Simulation summary

When GaNiNd (#62) is calculated with DFT (r2SCAN), the rigidity modulus is 32 GPa and the E is 85 GPa. We ran r²SCAN+U on β-VO(SO4) (Pnma) and found that its rigidity modulus is 45 GPa and its E is 109 GPa. We ran r²SCAN+U on LiNbO3-type TiMgO₃ and found that its rigidity modulus is 93 GPa and its E is 238 GPa. We ran DFT (r2SCAN) on Bi₈Cu₃Pr₄ (#111) and found that its rigidity modulus is 30 GPa and its E is 76 GPa. We ran DFT (r2SCAN) on Co₄Ti₄Ge₇ (#139) and found that its rigidity modulus is 103 GPa and its E is 258 GPa. When rocksalt LaS is calculated with DFT-PBEsol, the rigidity modulus is 43 GPa and the E is 110 GPa. When La₂OBr₂ (#164) is calculated with r²SCAN+rVV10, the rigidity modulus is 18 GPa and the E is 47 GPa. When RbPrTe4 (P4/nbm) is calculated with DFT (r2SCAN), the rigidity modulus is 16 GPa and the E is 40 GPa. We ran DFT (r2SCAN) on W₂Y₂O₇ (#160) and found that its rigidity modulus is 55 GPa and its E is 151 GPa. We ran DFT (r2SCAN) on L12 FePd3 (Pm-3m) and found that its rigidity modulus is 73 GPa and its E is 195 GPa. We ran DFT (r2SCAN) on Pt₇NiN₁₆ (#148) and found that its rigidity modulus is 200 GPa and its E is 493 GPa. When PbBa₃Te₄ (#47) is calculated with r²SCAN+rVV10, the rigidity modulus is 19 GPa and the E is 48 GPa.